Calculated properties

Formula & System & Functional & Remark & +1/-1 CTL with respect to the VBM of Si [eV] & CTL (+1/-1) depth below the Si CBM [eV] & E(+1/-1) − E$_{V}$, with E$_{V}$ of amorphous SiO$_{2}$ [eV] & E$_{C}$ − E$_{t}$ (+1/-1, a-SiO$_{2}$) [eV] \\
\hline
interstitial H near the interface of SiO2 on Si(111) & 0.8 Å into the amorphous SiO2 from interface 2, bonded to 1 O at charge +1, bonded to 1 Si at charge -1 & HSE06 & one site in one model; this method missed its lab check & 0.73 & 0.39 & 4.37 & 3.10 \\